DFT results

Formula  Space group  System  Method  Remark  Highest optical phonon frequency at Γ [cm-1]
HfRu3B  Pm-3m  -  DFT (PBEsol)  without LO-TO splitting  655
BaLaCuO4  #107  +2% biaxial strain in the (001) plane  DFT (PBEsol)  without LO-TO splitting  512
In4P2AsSb  P3m1  at 1 GPa  GFN1-xTB (tight binding)  without LO-TO splitting  345
Rb4Na2AsP  #187  -  r2SCAN meta-GGA  without LO-TO splitting  164
Nb4C2SeSTe2  #8  +1.5% biaxial strain in the (100) plane, other dimensions held  rVV10  without LO-TO splitting  538
MgK2ZnF6  #225  -  GAM  without LO-TO splitting  488
CsRbCdZn2O4  #8  -  r2SCAN meta-GGA  without LO-TO splitting  484
W2IrRu  #139  on the lattice of W2IrCo  HSE06 hybrid DFT  without LO-TO splitting  245
CaPd2  #74  -  HSE06 hybrid DFT  without LO-TO splitting  215
fluorite-type PtAl2  -  +2.4% uniaxial strain along [111]  DFT (PBEsol)  without LO-TO splitting  296
In4Sb3Bi  #215  +4.5% biaxial strain in the (001) plane  MACE-MPA-0 (machine-learned potential)  without LO-TO splitting  159
Ta5W  #164  at 4 GPa  HSE06 hybrid DFT  without LO-TO splitting  183
ZnGa2SeSTe2  #1  -1% biaxial strain in the (100) plane  DFT (PBEsol)  without LO-TO splitting  320
NaOsF6  #148  -  HSE06 hybrid DFT  without LO-TO splitting  700
Pt4S3Se3Te2  P3m1  -  r2SCAN+rVV10  without LO-TO splitting  313
Zr4Ta4HgAu3  I4mm  -  DFT (PBEsol)  without LO-TO splitting  201
IrCu2  #164  -  DFT (PBEsol)  without LO-TO splitting  256
RbBrF  #139  -  AM05  without LO-TO splitting  297
Ni5Li  #123  -  DFT (PBEsol)  without LO-TO splitting  405
orthorhombic PtSi  -  +1% uniaxial strain along [001]  r2SCAN meta-GGA  without LO-TO splitting  408
CsCuF5  C2/m  on the lattice of CsAgF5  HSE06 hybrid DFT  without LO-TO splitting  682
Zn5SSe4  #160  -  r2SCAN meta-GGA  without LO-TO splitting  317
Hf3S2Se2Te2  #156  -2.25% biaxial strain in the (0001) plane, other dimensions held  rVV10  without LO-TO splitting  293
In2PAs  P-4m2  -  DFT (PBEsol)  without LO-TO splitting  310
Hf2TaNbGe2  #71  -  HSE06 hybrid DFT  without LO-TO splitting  282
HgZn3Te4  #38  -  DFT (PBEsol)  without LO-TO splitting  179
BeZnGe2As4  #82  +1% uniaxial strain along [110]  HSE06 hybrid DFT  without LO-TO splitting  510
ScCu4Cd  #216  -  DFT (PBEsol)  without LO-TO splitting  315
Sc2SbTe  #123  -  r2SCAN meta-GGA  without LO-TO splitting  213
KH  #221  on the lattice of RbH  SevenNet-l3i5+D3(BJ) (machine-learned potential)  without LO-TO splitting  130
TiNb2CN2  P3m1  -  r2SCAN meta-GGA  without LO-TO splitting  636
Cu2SnGeTe4  #121  -  HSE06 hybrid DFT  without LO-TO splitting  183